Zr5S2 in C2/c
functional: r2SCAN+SOC
remark: doubtful: it includes the strain energy of another functional's geometry
formation energy per atom: -1.04 eV per atom

Zr6RuBi2 in P31m, Nb substituting for Zr (Nb_Zr) (14-fold site), sublattice concentration 1/18
functional: r2SCAN+SOC
N(E) within ~0.4 eV of EF: 0.829 states/eV per atom

Au2In(100) slab in Cmc2_1, 6.6 Å thick film
functional: vdW-DF-cx
remark: doubtful: the cells may differ in a second way, such as a distortion that only some of them made, so their differences needn't come from the stated change
workfunction: 4.45 eV

ScZr2Co in Pnma, (100) surface, 6.2 Å film
functional: PBEsol
N(E) within ~0.2 eV of EF: 1.444 states/eV per atom

SrMnPdAs2(100) slab in I-4m2, 4.2 Å thick film
functional: LDA+SOC
max. atomic spin moment ms: 3.088 Bohr magnetons
largest orbital moment magnitude on any atom: 0.015 Bohr magnetons

RuNi7 in Fm-3m, Mn substituting for Ru (Mn_Ru), sublattice concentration 1/4
functional: r2SCAN+rVV10
ΔE_sub: -1.40 eV

Ta2MoAlN2 in P4/nmm, Ga substituting for Al (Ga_Al), sublattice concentration 1/8
functional: MS-PBEl
remark: doubtful: it includes the strain energy of another functional's geometry
ΔE_sub: 0.26 eV

NpAs2(100) slab in P4/nmm, 7.8 Å thick film
functional: PBEsol+SOC
workfunction: 3.92 eV

PbCGe2Si6 in Cm
functional: PBEsol
formation energy per atom: 0.26 eV per atom

SnPbTi2O6 in I4mm
functional: TASK
directionally averaged hole effective mass (harmonic mean): 0.781 m0
median photon energy of the optical transitions: 7.595 eV

CdHg3SeTe3 in Amm2, In substituting for Hg (next to 1 Se and 3 Te), 1 in 12
functional: r2SCAN
ΔE_sub: -0.24 eV

La2Pt3NiIn2 in P3m1
functional: r2SCAN+rVV10
N(E) within ~0.4 eV of EF: 0.497 states/eV per atom